Relaxed structures from a DFT study of an adatom of Ti on free-standing monolayer MoS2 (2H) under 2% biaxial compression

They can include metastable forms and reference structures, such as a clean host or a free molecule. Learned potentials proposed many of the starting structures, and made any amorphous part.

A slab (Mo36S72Ti, charge -2, net moment 6 μB), relaxed in r2SCAN+rVV10:
109
Lattice="18.6531 0 0 -9.3265 16.154 0 0 0 19" pbc="T T F"
S 0 1.768 7.238
S 3.102 1.79 7.192
S 6.206 1.793 7.172
S 9.327 1.792 7.162
S 12.447 1.793 7.172
S 15.552 1.79 7.192
S -1.548 4.47 7.185
S 1.549 4.471 7.185
S 4.657 4.477 7.172
S 7.769 4.485 7.159
S 10.885 4.485 7.159
S 13.997 4.477 7.172
S -3.106 7.176 7.165
S 0.001 7.169 7.17
S 3.107 7.176 7.165
S 6.217 7.18 7.162
S 9.327 7.183 7.16
S 12.438 7.18 7.162
S -4.664 9.875 7.165
S -1.554 9.871 7.163
S 1.555 9.871 7.163
S 4.665 9.875 7.165
S 7.777 9.882 7.172
S 10.877 9.882 7.172
S -6.228 12.577 7.185
S -3.117 12.569 7.17
S 0 12.564 7.163
S 3.118 12.568 7.17
S 6.229 12.577 7.185
S 9.327 12.572 7.192
S -7.795 15.27 7.238
S -4.68 15.259 7.185
S -1.558 15.255 7.165
S 1.558 15.255 7.165
S 4.68 15.259 7.185
S 7.796 15.27 7.238
Mo 7.773 2.692 8.74
Mo 10.881 2.692 8.74
Mo -3.108 5.388 8.75
Mo 3.109 5.388 8.75
Mo 6.219 5.385 8.74
Mo 9.327 5.384 8.735
Mo 12.435 5.385 8.74
Mo -4.661 8.077 8.74
Mo -1.553 8.078 8.743
Mo 1.554 8.079 8.743
Mo 4.662 8.077 8.74
Mo 7.772 8.076 8.74
Mo 10.882 8.076 8.74
Mo -6.213 10.768 8.75
Mo -3.106 10.769 8.743
Mo 0 10.769 8.74
Mo 3.107 10.769 8.743
Mo 6.215 10.768 8.75
Mo -1.553 13.459 8.743
Mo 1.554 13.459 8.743
Mo -3.106 16.151 8.75
Mo 0 16.152 8.739
Mo 3.106 16.151 8.75
Mo 0 0 8.818
Mo 3.116 0.011 8.784
Mo 15.538 0.01 8.784
Mo 1.567 2.693 8.784
Mo 4.663 2.692 8.759
Mo 13.991 2.691 8.759
Mo 17.086 2.692 8.784
Mo 0.001 5.383 8.761
Mo 9.327 10.77 8.759
Mo -4.664 13.462 8.761
Mo 4.665 13.462 8.762
Mo 7.779 13.45 8.784
Mo 10.876 13.45 8.784
S 6.226 1.796 10.327
S 9.327 1.794 10.316
S 12.428 1.796 10.327
S -1.561 4.506 10.346
S 1.562 4.507 10.346
S 4.669 4.493 10.327
S 7.774 4.488 10.315
S 10.88 4.488 10.315
S 13.985 4.493 10.327
S -3.109 7.186 10.322
S 0.001 7.186 10.326
S 3.11 7.186 10.322
S 6.218 7.179 10.316
S 9.327 7.177 10.315
S 12.436 7.179 10.316
S -4.657 9.867 10.322
S -1.552 9.873 10.32
S 1.553 9.873 10.32
S 4.658 9.868 10.322
S 7.77 9.864 10.327
S 10.884 9.864 10.327
S -6.203 12.548 10.346
S 6.205 12.548 10.346
S -3.103 12.56 10.326
S 0 12.561 10.32
S 3.104 12.56 10.326
S -4.642 15.252 10.346
S -1.548 15.253 10.322
S 1.548 15.253 10.322
S 4.643 15.252 10.346
S 3.124 1.803 10.368
S 15.53 1.803 10.368
S 9.327 12.547 10.368
S 0 1.894 10.491
S -7.686 15.207 10.49
S 7.686 15.207 10.491
Ti 0 0 11.841

A slab (Mo36S72Ti, charge -2, net moment 4 μB), relaxed in HSE06:
109
Lattice="18.5239 0 0 -9.262 16.0422 0 0 0 19" pbc="T T F"
S 9.263 1.784 7.147
S 7.72 4.456 7.143
S 10.806 4.456 7.143
S 6.176 7.128 7.147
S 9.262 7.129 7.144
S 12.349 7.129 7.147
S -1.541 9.804 7.147
S 1.542 9.803 7.148
S 0.001 12.475 7.148
S 0.002 1.755 7.212
S 3.081 1.777 7.179
S 6.166 1.784 7.162
S 12.361 1.784 7.161
S 15.447 1.776 7.179
S -1.538 4.434 7.18
S 1.54 4.434 7.179
S 4.629 4.447 7.162
S 13.897 4.447 7.162
S -3.086 7.128 7.156
S 0.001 7.122 7.155
S 3.087 7.127 7.156
S -4.632 9.806 7.155
S 4.632 9.805 7.156
S 7.725 9.809 7.162
S 10.8 9.81 7.161
S -6.189 12.491 7.178
S -3.093 12.481 7.155
S 3.095 12.481 7.155
S 6.191 12.491 7.179
S 9.262 12.487 7.179
S -7.743 15.163 7.213
S -4.651 15.157 7.179
S -1.544 15.15 7.156
S 1.547 15.151 7.156
S 4.653 15.157 7.179
S 7.744 15.164 7.21
Mo 6.18 0 8.73
Mo 9.263 0.003 8.72
Mo 12.347 0 8.73
Mo 4.632 2.674 8.739
Mo 7.724 2.679 8.72
Mo 10.803 2.678 8.72
Mo 13.895 2.673 8.739
Mo 0.001 5.347 8.741
Mo 3.09 5.35 8.73
Mo 6.183 5.348 8.72
Mo 9.263 5.346 8.715
Mo 12.343 5.348 8.72
Mo -3.088 5.35 8.729
Mo -1.54 8.026 8.723
Mo 1.541 8.025 8.723
Mo 4.633 8.019 8.72
Mo 7.72 8.014 8.72
Mo 10.804 8.014 8.72
Mo 13.891 8.02 8.72
Mo -6.173 10.692 8.73
Mo -3.081 10.695 8.723
Mo 0 10.694 8.72
Mo 3.081 10.695 8.723
Mo 6.174 10.691 8.73
Mo 9.262 10.694 8.739
Mo -4.63 13.368 8.741
Mo -1.541 13.363 8.723
Mo 1.543 13.363 8.723
Mo 4.631 13.369 8.741
Mo -0.001 0.001 8.803
Mo 3.084 0.018 8.762
Mo 15.443 0.016 8.762
Mo 1.559 2.661 8.763
Mo 16.969 2.661 8.763
Mo 7.735 13.362 8.762
Mo 10.791 13.36 8.762
S 3.105 1.791 10.346
S 6.185 1.787 10.297
S 9.264 1.786 10.293
S 12.342 1.787 10.297
S 15.422 1.79 10.347
S -1.55 4.471 10.31
S 1.552 4.471 10.311
S 4.641 4.462 10.298
S 7.725 4.459 10.292
S 10.801 4.459 10.292
S 13.885 4.462 10.297
S -3.088 7.137 10.292
S 0 7.138 10.301
S 3.089 7.137 10.292
S 6.178 7.127 10.293
S 9.262 7.123 10.291
S 12.348 7.128 10.293
S -4.625 9.799 10.292
S -1.539 9.806 10.296
S 1.54 9.805 10.295
S 4.625 9.798 10.292
S 7.718 9.792 10.297
S 10.807 9.792 10.297
S -6.163 12.463 10.311
S -3.08 12.473 10.3
S 0.001 12.473 10.295
S 3.082 12.473 10.3
S 6.164 12.463 10.31
S 9.263 12.458 10.345
S -4.613 15.149 10.309
S -1.535 15.148 10.292
S 1.538 15.148 10.292
S 4.615 15.149 10.311
S -7.643 15.105 10.448
S 7.648 15.107 10.447
S 0 1.871 10.455
Ti 0.005 -0.001 11.857

A slab (Mo36S72Ti), relaxed in r2SCAN+rVV10:
109
Lattice="18.6531 0 0 -9.3265 16.154 0 0 0 19" pbc="T T F"
S 0.008 1.817 6.842
S 15.538 1.816 6.842
S -7.732 15.241 6.813
S 4.623 15.241 6.812
S 7.773 15.272 6.79
S 3.116 1.803 6.88
S 6.222 1.798 6.892
S 9.323 1.797 6.892
S 12.428 1.802 6.88
S -1.554 4.483 6.881
S 1.566 4.48 6.891
S 4.668 4.492 6.895
S 7.772 4.494 6.897
S 10.876 4.492 6.894
S 13.979 4.48 6.89
S -3.111 7.171 6.89
S 0.003 7.171 6.89
S 3.115 7.18 6.893
S 6.221 7.186 6.894
S 9.324 7.186 6.894
S 12.43 7.18 6.893
S -4.663 9.864 6.885
S -1.554 9.862 6.887
S 1.554 9.864 6.885
S 4.671 9.879 6.881
S 7.772 9.881 6.881
S 10.874 9.879 6.881
S -6.21 12.555 6.868
S -3.105 12.557 6.881
S -0.004 12.557 6.881
S 3.101 12.555 6.867
S 6.25 12.585 6.857
S 9.295 12.585 6.858
S -4.649 15.255 6.877
S -1.554 15.256 6.889
S 1.54 15.256 6.877
Mo -9.3 16.119 8.342
Mo 6.191 16.115 8.34
Mo 17.1 2.672 8.429
Mo 6.227 10.796 8.449
Mo 9.318 10.795 8.448
Mo -7.78 13.473 8.423
Mo 4.672 13.472 8.422
Mo 7.771 13.558 8.423
Mo -6.219 16.147 8.44
Mo 3.111 16.147 8.441
Mo 1.563 2.677 8.457
Mo 4.666 2.693 8.468
Mo 7.772 2.695 8.471
Mo 10.878 2.692 8.467
Mo 13.981 2.677 8.456
Mo 0.002 5.371 8.464
Mo 3.113 5.385 8.472
Mo 6.219 5.392 8.473
Mo 9.325 5.392 8.473
Mo 12.432 5.385 8.471
Mo 15.543 5.371 8.463
Mo -1.554 8.067 8.465
Mo 1.556 8.073 8.467
Mo 4.668 8.088 8.467
Mo 7.772 8.091 8.467
Mo 10.876 8.088 8.467
Mo 13.988 8.073 8.466
Mo -6.22 10.771 8.455
Mo -3.109 10.764 8.461
Mo 0.001 10.764 8.461
Mo 3.112 10.771 8.454
Mo -4.663 13.46 8.451
Mo -1.554 13.457 8.461
Mo 1.555 13.46 8.451
Mo -3.109 16.152 8.465
Mo 0 16.152 8.465
S -0.013 1.741 10.032
S 15.556 1.742 10.029
S 3.114 1.776 10.032
S 6.218 1.792 10.045
S 9.326 1.792 10.045
S 12.43 1.777 10.032
S -1.554 4.457 10.026
S 1.557 4.473 10.038
S 4.666 4.487 10.049
S 7.773 4.492 10.05
S 10.879 4.488 10.048
S 13.987 4.473 10.038
S -3.11 7.168 10.041
S 0.001 7.169 10.041
S 3.114 7.186 10.045
S 6.22 7.194 10.047
S 9.324 7.194 10.046
S 12.43 7.186 10.044
S -4.668 9.874 10.037
S -1.554 9.867 10.038
S 1.56 9.874 10.037
S 4.676 9.898 10.034
S 7.772 9.903 10.035
S 10.869 9.898 10.034
S -6.235 12.573 10.017
S -3.114 12.561 10.034
S 0.005 12.562 10.034
S 3.126 12.572 10.017
S 6.244 12.636 10.003
S 9.3 12.635 10.002
S -7.824 15.244 9.999
S 4.717 15.243 10
S -4.677 15.251 10.031
S -1.554 15.251 10.041
S 1.569 15.251 10.032
Ti 7.767 16.044 10.591
S 7.784 14.717 12.21

A slab (Mo36S72Ti), relaxed in HSE06:
109
Lattice="18.5239 0 0 -9.262 16.0422 0 0 0 19" pbc="T T F"
S 0.009 1.802 6.812
S 3.096 1.792 6.849
S 12.342 1.792 6.849
S 15.429 1.801 6.812
S -6.165 12.465 6.831
S -3.082 12.468 6.845
S -0.004 12.468 6.845
S 3.078 12.465 6.83
S 6.208 12.496 6.823
S 9.229 12.497 6.823
S -7.677 15.137 6.779
S 4.59 15.137 6.779
S -4.615 15.15 6.841
S 1.529 15.15 6.841
S 7.719 15.167 6.758
S 6.179 1.787 6.859
S 9.258 1.787 6.859
S -1.543 4.448 6.853
S 1.555 4.447 6.862
S 13.883 4.447 6.861
S 4.637 4.462 6.865
S 7.719 4.464 6.868
S 10.801 4.462 6.865
S -3.09 7.118 6.86
S 0.003 7.118 6.86
S 3.095 7.129 6.864
S 6.179 7.137 6.866
S 9.259 7.137 6.866
S 12.343 7.129 6.864
S -4.63 9.793 6.852
S -1.543 9.79 6.853
S 1.544 9.792 6.852
S 4.641 9.809 6.851
S 7.719 9.813 6.853
S 10.797 9.809 6.851
S -1.543 15.15 6.852
Mo -9.232 16.001 8.305
Mo 6.146 15.999 8.304
Mo 16.981 2.648 8.391
Mo 1.554 2.656 8.419
Mo 4.636 2.674 8.428
Mo 7.719 2.677 8.431
Mo 10.802 2.674 8.428
Mo 13.884 2.656 8.419
Mo 0.002 5.332 8.426
Mo 3.092 5.347 8.434
Mo 12.346 5.346 8.434
Mo 15.436 5.332 8.426
Mo 6.177 5.355 8.437
Mo 9.261 5.355 8.436
Mo -1.543 8.009 8.426
Mo 1.546 8.016 8.428
Mo 4.637 8.032 8.43
Mo 7.719 8.036 8.431
Mo 10.801 8.033 8.43
Mo 13.892 8.016 8.427
Mo -6.176 10.696 8.413
Mo -3.087 10.688 8.418
Mo 0.001 10.688 8.418
Mo 3.09 10.696 8.413
Mo 6.184 10.723 8.411
Mo 9.253 10.723 8.411
Mo -7.722 13.38 8.377
Mo -4.629 13.366 8.406
Mo -1.543 13.363 8.416
Mo 1.543 13.366 8.406
Mo 4.636 13.38 8.377
Mo 7.717 13.466 8.376
Mo -6.172 16.036 8.397
Mo -3.086 16.04 8.422
Mo -0.001 16.04 8.422
Mo 3.086 16.035 8.398
S -7.76 15.135 9.949
S 4.674 15.134 9.95
S -0.012 1.723 9.983
S 15.449 1.723 9.981
S 3.096 1.762 9.983
S 6.176 1.777 9.996
S 9.261 1.777 9.996
S 12.342 1.762 9.983
S -1.543 4.423 9.979
S 1.547 4.441 9.992
S 13.891 4.441 9.992
S 4.634 4.455 10.003
S 7.719 4.46 10.004
S 10.804 4.455 10.002
S -3.088 7.118 9.994
S 0.001 7.118 9.995
S 3.092 7.136 9.998
S 6.177 7.145 10.002
S 9.26 7.145 10.002
S 12.345 7.136 9.998
S -4.635 9.806 9.987
S -1.543 9.799 9.988
S 1.548 9.806 9.987
S 4.642 9.832 9.987
S 7.719 9.837 9.99
S 10.795 9.832 9.987
S -6.189 12.486 9.964
S -3.092 12.474 9.982
S 0.005 12.474 9.982
S 3.103 12.486 9.964
S 6.199 12.556 9.951
S 9.238 12.556 9.95
S -4.642 15.144 9.979
S -1.543 15.144 9.989
S 1.555 15.144 9.979
Ti 7.717 15.912 10.57
S 7.725 14.682 12.242

A slab (Mo36S72Ti, charge +2, net moment 2 μB), relaxed in rev-vdW-DF2:
109
Lattice="18.6397 0 0 -9.3199 16.1425 0 0 0 19" pbc="T T F"
S 6.209 1.796 7.141
S 9.32 1.796 7.128
S 12.431 1.796 7.141
S 4.659 4.478 7.141
S 7.766 4.483 7.126
S 10.873 4.484 7.127
S 13.979 4.479 7.141
S -3.11 7.169 7.134
S -0.001 7.163 7.139
S 3.107 7.168 7.133
S 6.214 7.172 7.128
S 9.319 7.174 7.127
S 12.423 7.173 7.129
S -4.666 9.865 7.134
S -1.557 9.863 7.129
S 1.555 9.863 7.129
S 4.664 9.865 7.133
S 7.77 9.865 7.141
S 10.868 9.866 7.141
S -3.117 12.561 7.139
S 0 12.558 7.129
S 3.116 12.561 7.138
S -1.556 15.25 7.133
S 1.557 15.25 7.133
S 0 1.792 7.193
S 3.105 1.792 7.165
S 15.535 1.793 7.164
S -1.557 4.472 7.159
S 1.555 4.471 7.158
S -6.225 12.558 7.158
S 6.224 12.558 7.157
S 9.32 12.555 7.164
S -7.769 15.246 7.193
S 7.769 15.246 7.192
S -4.669 15.254 7.158
S 4.67 15.255 7.158
Mo 6.22 0.004 8.734
Mo 9.32 0.003 8.721
Mo 12.421 0.005 8.734
Mo 4.668 2.694 8.746
Mo 7.77 2.693 8.722
Mo 10.87 2.694 8.722
Mo 13.972 2.695 8.746
Mo -0.001 5.376 8.743
Mo 3.113 5.383 8.735
Mo 6.217 5.381 8.722
Mo 9.319 5.38 8.717
Mo 12.421 5.382 8.723
Mo 15.525 5.384 8.735
Mo -1.556 8.07 8.723
Mo 1.554 8.069 8.722
Mo 4.662 8.069 8.721
Mo 7.767 8.065 8.722
Mo 10.87 8.066 8.723
Mo 13.975 8.069 8.722
Mo -3.11 10.761 8.723
Mo -0.001 10.762 8.717
Mo 3.108 10.761 8.722
Mo 6.213 10.753 8.734
Mo 9.318 10.751 8.745
Mo 12.424 10.753 8.735
Mo -4.664 13.454 8.742
Mo -1.554 13.454 8.722
Mo 1.554 13.455 8.722
Mo 4.664 13.454 8.742
Mo 0 0 8.775
Mo 3.12 0.015 8.771
Mo 15.52 0.015 8.77
Mo 1.573 2.694 8.771
Mo 17.066 2.694 8.771
Mo 7.773 13.432 8.769
Mo 10.866 13.432 8.77
S 6.233 1.798 10.325
S 9.32 1.796 10.312
S 12.407 1.799 10.324
S -1.568 4.513 10.338
S 1.567 4.512 10.338
S 4.674 4.498 10.325
S 7.771 4.486 10.312
S 10.867 4.487 10.312
S 13.964 4.498 10.325
S -3.112 7.184 10.316
S -0.001 7.184 10.318
S 3.11 7.183 10.316
S 6.214 7.172 10.312
S 9.318 7.167 10.312
S 12.423 7.173 10.313
S 7.76 9.844 10.324
S 10.877 9.844 10.325
S -4.655 9.856 10.316
S -1.552 9.866 10.31
S 1.551 9.866 10.309
S 4.653 9.856 10.315
S -6.196 12.528 10.338
S 6.195 12.528 10.337
S -3.099 12.551 10.318
S 0 12.553 10.309
S 3.098 12.551 10.317
S -4.628 15.243 10.338
S -1.543 15.244 10.316
S 1.543 15.245 10.316
S 4.629 15.243 10.337
S 0 1.838 10.362
S 3.137 1.81 10.358
S 15.503 1.811 10.358
S 9.319 12.52 10.357
S -7.728 15.222 10.36
S 7.726 15.221 10.36
Ti 18.639 -0.002 11.874

A slab (Mo36S72Ti, charge +1, net moment 3 μB), relaxed in rev-vdW-DF2:
109
Lattice="18.6397 0 0 -9.3199 16.1425 0 0 0 19" pbc="T T F"
S 9.325 1.797 7.148
S 7.772 4.488 7.146
S 3.108 7.174 7.15
S 6.219 7.178 7.148
S -0.002 12.555 7.15
S -1.553 15.247 7.15
S -0.001 1.788 7.2
S 3.111 1.796 7.158
S 6.216 1.797 7.15
S 12.435 1.797 7.162
S 15.536 1.793 7.181
S -1.555 4.472 7.178
S 1.554 4.482 7.163
S 4.664 4.485 7.151
S 10.879 4.486 7.153
S 13.984 4.48 7.167
S -3.108 7.17 7.162
S -0.002 7.166 7.16
S 9.325 7.179 7.153
S 12.428 7.175 7.159
S -4.664 9.866 7.162
S -1.557 9.862 7.155
S 1.552 9.863 7.15
S 4.663 9.866 7.151
S 7.774 9.871 7.163
S 10.872 9.871 7.168
S -6.224 12.559 7.178
S -3.115 12.557 7.16
S 3.111 12.558 7.155
S 6.218 12.557 7.167
S 9.321 12.559 7.182
S -7.771 15.248 7.2
S -4.661 15.247 7.163
S 1.556 15.248 7.151
S 4.664 15.249 7.167
S 7.765 15.245 7.203
Mo 6.22 0.004 8.744
Mo 9.321 0.003 8.738
Mo 12.421 0.001 8.75
Mo 4.669 2.696 8.748
Mo 7.772 2.695 8.737
Mo 10.874 2.693 8.744
Mo 3.114 5.384 8.744
Mo 6.22 5.384 8.737
Mo 9.323 5.383 8.74
Mo 12.426 5.382 8.75
Mo -1.554 8.07 8.749
Mo 1.555 8.07 8.742
Mo 4.663 8.071 8.739
Mo 7.769 8.07 8.744
Mo -3.108 10.762 8.749
Mo -0.001 10.761 8.741
Mo 3.106 10.76 8.74
Mo -1.554 13.454 8.742
Mo 1.552 13.452 8.74
Mo 3.125 0.02 8.76
Mo 15.515 0.001 8.779
Mo 1.58 2.695 8.761
Mo 13.978 2.692 8.766
Mo 17.075 2.687 8.784
Mo -3.109 5.383 8.759
Mo 0.002 5.377 8.758
Mo -4.66 8.071 8.751
Mo 10.874 8.071 8.75
Mo -6.212 10.759 8.759
Mo 6.212 10.757 8.75
Mo 9.321 10.76 8.767
Mo 7.758 13.437 8.78
Mo 10.865 13.444 8.784
Mo -4.662 13.456 8.758
Mo 4.659 13.451 8.755
Mo 9.312 16.137 8.779
S 6.228 1.8 10.332
S 9.319 1.795 10.329
S 12.413 1.794 10.343
S 1.57 4.5 10.344
S 4.672 4.493 10.332
S 7.77 4.486 10.328
S 10.869 4.485 10.335
S 13.973 4.492 10.348
S -3.107 7.181 10.344
S 0.004 7.179 10.338
S 3.112 7.179 10.331
S 6.215 7.173 10.33
S 9.319 7.171 10.335
S 12.426 7.174 10.34
S -4.654 9.861 10.344
S -1.55 9.867 10.335
S 1.553 9.865 10.33
S 4.654 9.858 10.333
S 7.761 9.853 10.343
S 10.877 9.855 10.349
S -3.101 12.556 10.338
S 0 12.555 10.33
S 3.098 12.55 10.334
S -1.547 15.248 10.331
S 1.544 15.244 10.332
S -4.637 15.252 10.344
S 0.023 1.825 10.377
S 3.132 1.808 10.353
S 15.516 1.796 10.37
S -1.559 4.5 10.355
S -6.201 12.542 10.355
S 6.191 12.532 10.354
S 9.314 12.54 10.37
S 4.629 15.239 10.353
S 7.677 15.195 10.431
S -7.726 15.25 10.376
Ti 9.29 16.123 11.854

A slab (Mo36S72Ti, net moment 4 μB), relaxed in rev-vdW-DF2:
109
Lattice="18.6397 0 0 -9.3199 16.1425 0 0 0 19" pbc="T T F"
S 0 1.792 7.19
S 3.104 1.79 7.187
S 6.212 1.793 7.181
S 9.321 1.793 7.182
S 12.429 1.789 7.188
S 15.533 1.792 7.191
S -1.553 4.48 7.187
S 1.553 4.484 7.183
S 4.66 4.484 7.182
S 7.767 4.486 7.181
S 10.873 4.484 7.183
S 13.98 4.484 7.183
S -3.107 7.174 7.182
S 0 7.175 7.182
S 3.107 7.175 7.184
S 6.216 7.179 7.188
S 9.317 7.179 7.188
S 12.426 7.175 7.183
S -4.664 9.867 7.187
S -1.553 9.865 7.182
S 1.557 9.868 7.188
S 4.662 9.866 7.191
S 7.766 9.864 7.193
S 10.871 9.866 7.19
S -6.215 12.557 7.189
S -3.107 12.556 7.183
S 0.001 12.556 7.184
S 3.109 12.557 7.191
S 6.214 12.556 7.22
S 9.318 12.556 7.219
S -7.766 15.246 7.192
S -4.664 15.246 7.187
S -1.553 15.246 7.182
S 1.558 15.246 7.189
S 4.66 15.246 7.194
S 7.766 15.245 7.219
Mo 0.014 0.008 8.79
Mo 3.107 0.001 8.784
Mo 6.214 0.001 8.772
Mo 9.319 0.001 8.773
Mo 12.426 0 8.785
Mo 15.52 0.008 8.791
Mo -1.553 2.689 8.781
Mo 1.554 2.695 8.777
Mo 4.661 2.691 8.772
Mo 7.767 2.691 8.77
Mo 10.872 2.691 8.773
Mo 13.979 2.695 8.777
Mo -3.107 5.382 8.773
Mo 0 5.382 8.773
Mo 3.107 5.381 8.772
Mo 6.213 5.38 8.773
Mo 9.32 5.38 8.773
Mo 12.427 5.381 8.772
Mo -4.659 8.071 8.773
Mo -1.553 8.071 8.772
Mo 1.553 8.071 8.774
Mo 4.657 8.069 8.777
Mo 7.766 8.071 8.785
Mo 10.876 8.069 8.777
Mo 6.213 10.746 8.791
Mo 9.32 10.746 8.79
Mo -6.215 10.763 8.781
Mo -3.106 10.762 8.773
Mo -0.001 10.762 8.774
Mo 3.108 10.763 8.782
Mo -7.753 13.46 8.789
Mo -4.656 13.451 8.776
Mo -1.553 13.452 8.772
Mo 1.549 13.451 8.778
Mo 4.647 13.46 8.791
Mo 7.766 13.454 8.786
S 0.008 1.809 10.375
S 3.11 1.8 10.367
S 6.215 1.795 10.361
S 9.318 1.795 10.361
S 12.423 1.8 10.368
S 15.525 1.809 10.375
S -1.553 4.488 10.365
S 1.554 4.49 10.364
S 4.66 4.484 10.361
S 7.767 4.483 10.361
S 10.873 4.484 10.361
S 13.979 4.49 10.365
S -3.106 7.175 10.363
S -0.001 7.175 10.363
S 3.103 7.171 10.365
S 6.21 7.169 10.367
S 9.323 7.169 10.367
S 12.43 7.171 10.364
S -4.657 9.863 10.364
S -1.554 9.864 10.363
S 1.55 9.863 10.365
S 4.651 9.851 10.375
S 7.767 9.857 10.384
S 10.882 9.851 10.375
S 6.158 12.523 10.446
S 9.377 12.523 10.444
S -6.196 12.555 10.374
S -3.102 12.554 10.364
S -0.005 12.554 10.365
S 3.09 12.555 10.376
S -7.759 15.25 10.383
S -4.653 15.246 10.367
S -1.554 15.246 10.361
S 1.546 15.246 10.368
S 4.653 15.25 10.385
S 7.767 15.311 10.445
Ti 7.769 13.453 11.819

A slab (Mo36S72Ti, charge -1, net moment 5 μB), relaxed in rev-vdW-DF2:
109
Lattice="18.6397 0 0 -9.3199 16.1425 0 0 0 19" pbc="T T F"
S 0.001 1.769 7.225
S 3.104 1.791 7.185
S 6.206 1.793 7.176
S 9.321 1.793 7.169
S 12.436 1.794 7.176
S 15.538 1.791 7.186
S -1.55 4.471 7.185
S 1.55 4.471 7.185
S 4.656 4.477 7.176
S 7.765 4.483 7.167
S 10.875 4.483 7.167
S 13.984 4.478 7.176
S -3.105 7.173 7.171
S 0 7.167 7.175
S 3.104 7.172 7.171
S 6.212 7.174 7.168
S 9.32 7.176 7.167
S 12.427 7.175 7.168
S -4.661 9.867 7.171
S -1.553 9.865 7.169
S 1.553 9.864 7.169
S 4.66 9.867 7.171
S 7.77 9.87 7.175
S 10.869 9.871 7.175
S -6.222 12.564 7.184
S -3.112 12.559 7.175
S 0.001 12.555 7.169
S 3.113 12.559 7.175
S 6.222 12.564 7.184
S 9.32 12.558 7.185
S -4.671 15.248 7.185
S -1.554 15.245 7.171
S 1.557 15.246 7.171
S 4.673 15.249 7.185
S -7.786 15.256 7.225
S 7.787 15.257 7.224
Mo 0 -0.001 8.823
Mo 3.112 0.011 8.787
Mo 6.218 -0.001 8.765
Mo 9.321 0 8.758
Mo 12.424 -0.001 8.765
Mo 15.529 0.011 8.788
Mo 1.566 2.687 8.788
Mo 4.66 2.69 8.773
Mo 7.768 2.691 8.759
Mo 10.873 2.692 8.759
Mo 13.982 2.691 8.773
Mo 17.075 2.687 8.788
Mo -3.107 5.384 8.765
Mo 0 5.378 8.774
Mo 3.107 5.383 8.765
Mo 6.214 5.38 8.759
Mo 9.32 5.38 8.755
Mo 12.426 5.381 8.759
Mo -4.659 8.072 8.758
Mo -1.553 8.073 8.761
Mo 1.552 8.073 8.761
Mo 4.659 8.071 8.758
Mo 7.766 8.069 8.758
Mo 10.873 8.07 8.758
Mo -6.211 10.759 8.765
Mo -3.105 10.761 8.761
Mo 0 10.762 8.759
Mo 3.104 10.761 8.761
Mo 6.211 10.759 8.765
Mo 9.319 10.761 8.772
Mo 7.774 13.442 8.787
Mo 10.866 13.441 8.787
Mo -4.662 13.452 8.773
Mo -1.551 13.45 8.761
Mo 1.553 13.451 8.761
Mo 4.662 13.454 8.773
S 9.321 1.794 10.348
S 7.769 4.485 10.347
S 10.872 4.485 10.347
S 6.213 7.173 10.348
S 9.32 7.172 10.347
S 12.426 7.174 10.348
S 3.117 1.798 10.389
S 6.22 1.795 10.355
S 12.422 1.796 10.355
S 15.524 1.799 10.389
S -1.561 4.499 10.367
S 1.561 4.499 10.367
S 4.664 4.488 10.355
S 13.976 4.489 10.355
S -3.107 7.18 10.351
S 0 7.178 10.354
S 3.107 7.179 10.351
S -4.656 9.862 10.351
S -1.552 9.866 10.351
S 1.552 9.866 10.351
S 4.656 9.861 10.351
S 7.764 9.857 10.355
S 10.874 9.858 10.355
S -6.204 12.54 10.367
S 6.204 12.54 10.366
S 9.32 12.543 10.388
S -3.102 12.553 10.354
S 0.001 12.553 10.351
S 3.103 12.553 10.354
S -4.641 15.244 10.366
S -1.547 15.244 10.351
S 1.549 15.244 10.352
S 4.643 15.245 10.367
S 0.001 1.876 10.482
S -7.695 15.203 10.478
S 7.696 15.204 10.479
Ti 0.001 -0.001 11.833
